Computed values

Calculations on the reaction Ir(EtCp)(cod)* → Ir(cyclo[CCH2CH2CHCHCH2CH2CH])(EtCp)* + H* on Ir(111) precovered with 7.4 O per nm² (1.61 nm² cell, cod: 1,5-cyclooctadiene) with rev-vdW-DF2 (remark: this method missed its lab check on clean surfaces' barriers; any barrier to entering the layer is left out) yield an energy of the transition state relative to the gas-phase reactant of -0.21 eV.
With r2SCAN-D4//ωB97X-D3(BJ), we obtain for the gas-phase dissociative electron attachment e⁻ + GeCl3(O2CH) → GeCl2(O2CH)⁻ (rearranged) + Cl (remark: not checked against measurements) a thermochemical threshold energy at 0 K of -0.11 eV.
Calculations on an O atom (bonded to 2 In and 1 Zn; 3.24 Å from the defect) at an O vacancy holding one H (charge -1; as H on metal; the missing O was bonded to 3 In; nearest metals In at 1.8 Å, In at 2.0 Å, In at 2.5 Å, Zn at 2.6 Å and In at 3.6 Å) in amorphous In-Ga-Zn oxide (In:Ga:Zn = 3:1:1) with DFT (r2SCAN) (remark: such values missed their lab check; a learned potential made the glass; metals trap two of the electrons, and in HSE06 such forms are almost never as stable as charge +1) yield a quadrupole coupling C_Q of ¹⁷O of -4.84 MHz and a field-gradient asymmetry η of 0.81.
With DFT (LDA), we obtain for HfO2 in the polar orthorhombic phase (space group Pca2_1, No. 29) with uncompensated V_O on 1.56% of O sites ((111) film at 0% biaxial strain, Hf32O63 cell) (remark: not checked against measurements) a mean static permittivity (at fixed strain) of 21.2, a static permittivity normal to the film (at fixed strain) of 21.3, a mean optical permittivity of 5.36, a static permittivity along the long axis a (at fixed strain) of 19.1, a static permittivity along b (at fixed strain) of 23.5 and a static permittivity along the polar axis c (at fixed strain) of 20.9.
Calculations on Si-H bond oxidation by H2O2 in water (SiGe cluster model Si(GeH3)(SiH3)(OH)-H) (3 further explicit waters, etchant at 1 mol/L, multistep oxidation) with B3LYP-D4/C-PCM (remark: this method missed its lab check) yield a Gibbs energy rise at 25 °C (between the two points that set ωB97M-V's barrier) of 112.9 kJ/mol.
Calculations on the reaction SiOC(CH3)(CHC(CH3)(O))* → acac* + Si* on Si-terminated CoSi2(111) (acac: acetylacetonate) with RPBE//rev-vdW-DF2 yield an activation barrier from the adsorbed reactant of 0.96 eV.
Calculations on the reaction Al(acac)2* + F* + Hacac(g) → Al(acac)3* + HF(g) at a top Al atom (originally bonded to 4 F and 2 O) on a-AlOF (in a rebuilt form of the surface, 1.39 nm² cell) with HSE06-D3(BJ)//r2SCAN+rVV10 (remark: not checked against measurements; a state may be metastable; crowded by its periodic images; one site of one small amorphous model) yield a reaction energy of the ligand's uptake of 1.51 eV.
With HSE06 ΔSCF on r2SCAN+rVV10 geometries, we obtain for a surface O atom (bonded to H and 3 Mg, and to Hf of the adsorbate; 0.2 Å above the adsorbate-free surface's top heavy atom; one of 2 alike) beside the adsorbed product of the step O-H* + Hf(NMe2)4 → O-Hf(NMe2)3* + HNMe2 on MgO with a hydroxylated (111) face carrying bridging OH at an areal density of 13.1 nm⁻² (coverage 1.09 per nm²) (remark: its lab check passed, but had no case like this; the product may have lower forms) a core-level O 1s binding energy (from the vacuum level of the adsorbate-free surface, calibrated to one measured line) of 534.30 eV and a core-level O 1s binding-energy shift (relative to the substrate's own line) of 2.21 eV.